{"formula": "Y6As2P3Bi", "sg": "C2", "xc": "r2SCAN meta-GGA", "mean distance from As to its 6 nearest neighbours [Å]": 2.918, "mean distance from P to its 6 nearest neighbours [Å]": 2.885}
{"formula": "intermetallic Ti6Ru4CuRh", "sg": "I4/mmm", "xc": "optB88-vdW", "remark": "doubtful: it includes the strain energy of another functional's geometry", "energy of mixing from Ti3Ru2Cu and Ti3Ru2Rh in the P4/mmm structure [meV/atom]": -5.610}
{"formula": "ordered Sb2S0.5Te2.5", "case": "phosphorus-on-tellurium substitution (P_Te) (site 3 of 3) in a sheet, 1 in 10", "xc": "GAM", "remark": "doubtful", "substitution energy [eV]": 1.51}
{"formula": "NiTa2S6 (nickel tantalum sulfide)", "sg": "C2/m", "case": "2D slab, 1 layer", "xc": "r2SCAN+D3(BJ)", "formation energy [eV per atom]": -0.98}
{"formula": "TbZrSb (terbium zirconium antimonide)", "sg": "I4/mmm", "case": "(100) facet, 4.2 Å film", "xc": "DFT (PBEsol)", "density of states within about 0.2 eV of the Fermi level [states/eV per atom]": 3.414, "spin polarisation near the Fermi level [%]": -65.01, "largest spin moment on one atom [μB]": 5.860}
{"formula": "Sc5Si3", "sg": "P63/mcm", "case": "Ti substituting for Sc (8-fold site), 1 in 30", "xc": "r2SCAN+SOC", "remark": "doubtful: it includes the strain energy of another functional's geometry", "substitution energy [eV]": 0.33}
{"formula": "intermetallic Mg2Au4AgZn", "sg": "P4/mmm", "case": "indium-on-magnesium substitution (In_Mg) (14-fold site), 1 in 8", "xc": "HSE06 hybrid DFT", "density of states within about 0.4 eV of the Fermi level [states/eV per atom]": 0.224}
{"formula": "PbCd2Se3 (lead cadmium selenide)", "sg": "C2/c", "xc": "MACE-MPA-0 (machine-learned potential)", "shear modulus (Hill average) [GPa]": 22.56, "Young's modulus (Hill average) [GPa]": 58.30, "Poisson's ratio (Hill average)": 0.292, "longitudinal speed of sound in a polycrystal [km/s]": 3.267, "transverse speed of sound in a polycrystal [km/s]": 1.771, "elastic Debye temperature [K]": 199.3}
{"formula": "ZnSiO3", "sg": "R3m", "xc": "GW (G0W0 from r2SCAN)", "calculated widest gap near the Fermi level [eV]": 4.407, "calculated gap between filled and empty levels [eV]": 4.407}
{"formula": "LuGe2TaO8", "sg": "I-4", "xc": "DD-r2SCANH", "calculated widest gap near the Fermi level [eV]": 5.997, "calculated gap between filled and empty levels [eV]": 5.997}
{"formula": "intermetallic LaPdRh3Hg", "sg": "R3m", "xc": "r2SCAN meta-GGA", "density [g/cm³]": 11.54, "mean distance to the nearest neighbour [Å]": 2.814, "lattice constant a [Å]": 5.338, "lattice constant c [Å]": 13.20, "mean distance from Pd to its 6 nearest neighbours [Å]": 2.687, "mean distance from Rh to its 6 nearest neighbours [Å]": 2.675}
{"formula": "NaAcPo2", "sg": "R-3m", "case": "(11-20) facet, 7.2 Å film", "xc": "HSE06 hybrid DFT", "mean distance to the nearest neighbour [Å]": 3.272, "distance between the film's outermost nuclei [Å]": 4.955, "shortest distance between two atoms [Å]": 3.225}
{"formula": "intermetallic Au2Ag3", "sg": "I4/mmm", "case": "nickel-on-silver substitution (Ni_Ag) (next to 4 Ag and 8 Au), 1 in 15", "xc": "HSE06 hybrid DFT", "density of states within about 0.4 eV of the Fermi level [states/eV per atom]": 0.242}
{"formula": "Mg3Sn2ZnO6", "sg": "Pm", "xc": "RS-DDH", "calculated widest gap near the Fermi level [eV]": 3.310, "calculated gap between filled and empty levels [eV]": 3.310}
{"formula": "RuNi3Si8 (ruthenium nickel silicide)", "sg": "Fmmm", "xc": "HSEsol", "density of states within about 0.4 eV of the Fermi level [states/eV per atom]": 0.173}
{"formula": "Hf2TaSe3Te3", "sg": "P3m1", "case": "neutral Hf vacancy (next to 6 Te), 36-atom cell", "xc": "r2SCAN+D3(BJ)-ATM", "density of states within about 0.4 eV of the Fermi level [states/eV per atom]": 0.431}
{"formula": "anti-ThCr2Si2-type La2BiO2", "case": "tantalum-on-bismuth substitution (Ta_Bi), 1 in 5", "xc": "PET-MAD-S 1.6 (machine-learned potential)", "substitution energy [eV]": 5.04}
{"formula": "CaCdC4N4S4", "sg": "C2", "xc": "DFT (PBEsol)", "remark": "doubtful", "mean electron effective mass [electron masses]": 1.74}
{"formula": "Ca6RuO8", "sg": "Fm-3m", "xc": "r2SCAN+rVV10", "density of states within about 0.4 eV of the Fermi level [states/eV per atom]": 0.262, "spin polarisation near the Fermi level [%]": -100, "largest spin moment on one atom [μB]": 1.313}
{"formula": "VW4Si10 (vanadium tungsten silicide)", "sg": "Fmmm", "xc": "PET-OMat-S (machine-learned potential)", "volume [Å³ per atom]": 13.5}
{"formula": "In2AlAs2Sb", "sg": "Cm", "case": "(010) facet, 8.6 Å film", "xc": "HSE12", "ionization potential [eV]": 5.43}
{"formula": "NbNi2Al", "sg": "P4/mmm", "case": "(110) surface, 9.8 Å film", "xc": "HISS", "density of states within about 0.2 eV of the Fermi level [states/eV per atom]": 0.440}
{"formula": "PtGe2 (platinum germanide)", "sg": "Pnnm", "case": "(110) facet, 8.5 Å film", "xc": "r2SCAN meta-GGA", "mean distance to the nearest neighbour [Å]": 2.503, "distance between the film's outermost nuclei [Å]": 6.978, "shortest distance between two atoms [Å]": 2.448}
{"formula": "ordered SnS1.5Te0.5", "sg": "C2/m", "case": "2D slab, 2 layers", "xc": "HSE06+D3", "ionization potential [eV]": 6.36}